Calculations on Ti3CuN2 (space group P63/mmc) (on the lattice of Ti3ZnN2) with HISS yield a theoretical band gap of 0.00 eV. Calculations on Ti2Ir3Ga (space group P4/mmm) with HSE06 yield a formation energy per atom of -0.86 eV/atom. Calculations on Mg3ZnO4 (space group P4/nmm) (-2.25% biaxial strain in the (001) plane, other dimensions held) with DD-RSH-CAM yield a theoretical band gap of 6.66 eV. With r2SCAN, we obtain for ordered Zr0.5Ti0.5GeO4 (space group Immm) (external pressure of 5 GPa) a unit cell dimension a of 5.928 Å, a b-axis lattice constant of 6.393 Å, a c lattice constant of 6.518 Å, a D_calc of 5.544 g/cm^3 and an average nearest-neighbour interatomic distance of 1.909 Å. With r2SCAN50, we obtain for NaGeCl3 (space group R3c) a theoretical band gap of 7.24 eV. Calculations on TaSi (space group I41md) with PBEsol yield an atomic volume of 16.7 Å3/atom. With OFR2, we obtain for Sc2Pd3Sn2 (space group R3m) a near-Fermi-level density of states (DOS, window half-width ≈ 0.2 eV) of 0.656 states/eV per atom. With PBEsol, we obtain for Rh2CdHg3 (space group Cmmm) an atomic volume of 17.5 Å3/atom.